Computed values

With r2SCAN+rVV10 shifted to the HSE06 gap, we obtain for TlPaS3 (R-3, No. 148) a n∞ of 2.58, a high-frequency dielectric constant of 6.66, a refractive index n (λ = 589 nm) of 2.97, a birefringence Δn at long wavelengths of 0.116, a double refraction for 589 nm light of 0.179 and a threshold energy for direct absorption of 1 per micrometer of 2.16 eV. With r2SCAN shifted to the HSE06 gap+SOC, we obtain for CsTl3Cl4 (Cmmm, No. 65) a n∞ of 1.96, a high-frequency dielectric constant of 3.84, a refractive index n (λ = 589 nm) of 2.04, a birefringence Δn at long wavelengths of 0.005, a double refraction for 589 nm light of 0.006 and an Abbe value of 16. With r2SCAN shifted to the HSE06 gap, we obtain for YAgSnS3 (Pnma, No. 62) a n∞ of 2.80, a high-frequency dielectric constant of 7.86, a refractive index n (λ = 589 nm) of 3.33, a birefringence Δn at long wavelengths of 0.201, a double refraction for 589 nm light of 0.619 and a threshold energy for direct absorption of 1 per micrometer of 2.13 eV. With r2SCAN+U shifted to the HSE06 gap, we obtain for Ca2YWO6 (P2_1/c, No. 14) a n∞ of 2.12, a high-frequency dielectric constant of 4.51, a refractive index n (λ = 589 nm) of 1.93, a birefringence Δn at long wavelengths of 0.048, a double refraction for 589 nm light of 0.220 and a threshold energy for direct absorption of 1 per micrometer of 1.70 eV.